Simulation summary

[r²SCAN+U] MnScTiO5 in Pbca: D_calc = 3.92 g/cm3, decomposition energy ΔEd (compound minus competing phases) = 21 meV per atom
[r²SCAN+rVV10] Ga2SiTe5 in Pmmn: D_calc = 5.16 g/cm3, decomposition energy ΔEd (compound minus competing phases) = 33 meV per atom, cohesive energy of the solid = 3.16 eV atom⁻¹
[r²SCAN] VWSn2 in P2/c: D_calc = 8.50 g/cm3, decomposition energy ΔEd (compound minus competing phases) = 67 meV per atom, cohesive energy of the solid = 4.80 eV atom⁻¹, DOS(EF) = 0.32 per eV per atom
[PBEsol] Sc2WNiOs4B2 in P4/mbm: D_calc = 14.25 g/cm3, decomposition energy ΔEd (compound minus competing phases) = -12 meV per atom, DOS(EF) = 0.33 per eV per atom
[r²SCAN+U+rVV10] Co2Sb2O5 in P2_1/c: D_calc = 6.14 g/cm3, decomposition energy ΔEd (compound minus competing phases) = 77 meV per atom
[r²SCAN+U] Fe2MoO6 in P6_3/mmc: D_calc = 4.07 g/cm3
[r²SCAN] LaCu5Si in Pnma: D_calc = 7.58 g/cm3, decomposition energy ΔEd (compound minus competing phases) = 127 meV per atom, cohesive energy of the solid = 4.18 eV atom⁻¹, DOS(EF) = 0.31 per eV per atom
[r²SCAN] Pd5Ag2Si3 in P-1: D_calc = 9.28 g/cm3, decomposition energy ΔEd (compound minus competing phases) = 33 meV per atom
[r²SCAN] TaVGe2 in Pbam, no spin: D_calc = 9.94 g/cm3, cohesive energy of the solid = 5.28 eV atom⁻¹, DOS(EF) = 0.706 per eV per atom
[r²SCAN+U+rVV10] Cu2CoSbO5 in P-1: D_calc = 5.92 g/cm3, decomposition energy ΔEd (compound minus competing phases) = 124 meV per atom
[r²SCAN] Sc6Co8Ir8Si7 in Fm-3m: D_calc = 10.23 g/cm3, decomposition energy ΔEd (compound minus competing phases) = 114 meV per atom, cohesive energy of the solid = 5.97 eV atom⁻¹, DOS(EF) = 0.51 per eV per atom
[SCAN] La3AlO in Pm-3m: D_calc = 6.01 g/cm3, DOS(EF) = 0.48 per eV per atom
[r²SCAN+rVV10] Fe5AsN4 in I-4m2: D_calc = 5.60 g/cm3, decomposition energy ΔEd (compound minus competing phases) = 78 meV per atom, cohesive energy of the solid = 4.79 eV atom⁻¹, DOS(EF) = 0.24 per eV per atom
[r²SCAN+U] CoMn2O5 in Imma: D_calc = 4.87 g/cm3, decomposition energy ΔEd (compound minus competing phases) = 55 meV per atom
[r²SCAN+rVV10] CoHf2Se6 in P-3m1: D_calc = 7.27 g/cm3, decomposition energy ΔEd (compound minus competing phases) = 64 meV per atom, cohesive energy of the solid = 4.93 eV atom⁻¹, DOS(EF) = 0.23 per eV per atom
[r²SCAN] ZnTa2O5 in Amm2: D_calc = 7.59 g/cm3, decomposition energy ΔEd (compound minus competing phases) = 46 meV per atom, cohesive energy of the solid = 6.61 eV atom⁻¹, DOS(EF) = 0.06 per eV per atom
[r²SCAN] FeAuSi2 in P2/c: D_calc = 9.38 g/cm3, decomposition energy ΔEd (compound minus competing phases) = 72 meV per atom, cohesive energy of the solid = 4.50 eV atom⁻¹, DOS(EF) = 0.22 per eV per atom
[r²SCAN+rVV10] Bi2RuO5 in Immm: D_calc = 9.22 g/cm3, decomposition energy ΔEd (compound minus competing phases) = -20 meV per atom, cohesive energy of the solid = 4.58 eV atom⁻¹
[r²SCAN+rVV10] PbGe3TeSe3 in Pm-3m: D_calc = 6.56 g/cm3, decomposition energy ΔEd (compound minus competing phases) = 116 meV per atom, cohesive energy of the solid = 3.43 eV atom⁻¹, DOS(EF) = 0.02 per eV per atom
[r²SCAN] SrCdAlF7 in Pbca: D_calc = 4.78 g/cm3, decomposition energy ΔEd (compound minus competing phases) = 8 meV per atom, cohesive energy of the solid = 4.84 eV atom⁻¹
[r²SCAN] Ta4VB2As in I4/mcm: D_calc = 13.45 g/cm3, decomposition energy ΔEd (compound minus competing phases) = -47 meV per atom, cohesive energy of the solid = 7.23 eV atom⁻¹, DOS(EF) = 0.21 per eV per atom
[r²SCAN+rVV10] ScCd2Sn in P4/mmm: D_calc = 7.55 g/cm3, decomposition energy ΔEd (compound minus competing phases) = -17 meV per atom, cohesive energy of the solid = 2.97 eV atom⁻¹, DOS(EF) = 0.31 per eV per atom
[r²SCAN+rVV10] GeB2Se5 in P-1: D_calc = 4.31 g/cm3, decomposition energy ΔEd (compound minus competing phases) = 36 meV per atom, cohesive energy of the solid = 3.97 eV atom⁻¹
[r²SCAN+rVV10] CsV2Se2 in I4/mmm: D_calc = 5.63 g/cm3, decomposition energy ΔEd (compound minus competing phases) = 65 meV per atom, cohesive energy of the solid = 4.18 eV atom⁻¹, DOS(EF) = 0.18 per eV per atom
[r²SCAN] TaRhZn in Cmcm: D_calc = 12.97 g/cm3, decomposition energy ΔEd (compound minus competing phases) = 193 meV per atom, cohesive energy of the solid = 5.25 eV atom⁻¹, DOS(EF) = 0.89 per eV per atom
[r²SCAN+rVV10] Bi2As in C2/m: D_calc = 8.85 g/cm3, decomposition energy ΔEd (compound minus competing phases) = 51 meV per atom, cohesive energy of the solid = 2.70 eV atom⁻¹, DOS(EF) = 0.08 per eV per atom
[r²SCAN] Sr3ZrO5 in C2/m: D_calc = 4.98 g/cm3, decomposition energy ΔEd (compound minus competing phases) = 54 meV per atom, cohesive energy of the solid = 6.07 eV atom⁻¹
[r²SCAN+U+rVV10] Y2CoSnO6 in P2_1/c: D_calc = 6.27 g/cm3, decomposition energy ΔEd (compound minus competing phases) = 12 meV per atom
[r²SCAN] Mg2TiNbO5N in P1: D_calc = 4.39 g/cm3, decomposition energy ΔEd (compound minus competing phases) = 80 meV per atom, cohesive energy of the solid = 6.09 eV atom⁻¹
[r²SCAN] Na4NbO5 in C2/c: D_calc = 3.47 g/cm3, decomposition energy ΔEd (compound minus competing phases) = 104 meV per atom, cohesive energy of the solid = 4.58 eV atom⁻¹
[r²SCAN+U] ZnPtCrO3 in P1: D_calc = 8.79 g/cm3, decomposition energy ΔEd (compound minus competing phases) = 82 meV per atom, DOS(EF) = 0.10 per eV per atom
[r²SCAN+rVV10] Sc2SnO5 in P-1, no spin: D_calc = 5.05 g/cm3, cohesive energy of the solid = 6.36 eV atom⁻¹